{"formula": "cesium thallium iodide Cs₂TlI₃", "sg": "No. 71", "xc": "r2SCAN+rVV10", "shortest Tl–I bond length [Å]": 3.53, "shortest Cs–I bond length [Å]": 3.74}
{"formula": "α-VIr", "sg": "Cmmm", "xc": "r2SCAN meta-GGA", "distance between nearest vanadium atoms [Å]": 2.34, "shortest V–Ir bond length [Å]": 2.64}
{"formula": "Ti₂MoSn intermetallic", "sg": "No. 63", "xc": "r2SCAN meta-GGA", "shortest Ti–Mo bond length [Å]": 2.71, "shortest Ti–Sn bond length [Å]": 2.76}
{"formula": "thallium copper indium fluoride TlCuInF₆", "sg": "No. 74", "xc": "r2SCAN meta-GGA", "shortest Cu–F bond length [Å]": 1.85, "shortest In–F bond length [Å]": 2.07, "shortest Tl–F bond length [Å]": 2.69}